First-principles data

Formula & Symmetry & System & Functional & Remark & Result \\
\hline
h-BN-like GaN with 25% Sc substitution on the cation sublattice, layers constrained to be planar & - & in-plane cell vectors of the wurtzite phase's (0001) plane scaled by -1% biaxial strain, one special quasi-random Ga₃₆Sc₁₂N₄₈ cell & r2SCAN+rVV10 & not checked against measurements & energy relative to the wurtzite film 444.5 meV per formula unit \\
β-Si3N4 & P63/m & interstitial H, charge +1, no free-carrier scattering, averaged over directions & HSE06 (partly with r2SCAN force constants) + T-matrix and Boltzmann transport & the same calculation in r2SCAN missed its lab check on dopants that give free carriers; the defect's scattering is probably a little low; this method makes the pure crystal's conductivity far too high & lattice thermal conductivity at 300 K (1e17 defects/cm³) 204 W/(m K); lattice thermal conductivity at 300 K (1e18 defects/cm³) 204 W/(m K); lattice thermal conductivity at 300 K (1e19 defects/cm³) 201 W/(m K); lattice thermal conductivity at 300 K (1e20 defects/cm³) 176 W/(m K); lattice thermal conductivity at 300 K (1e21 defects/cm³) 108 W/(m K) \\